DFT results

AgCu2TaTe2S2 [No. 16] | DFT (r2SCAN) | bulk elastic modulus: 32 GPa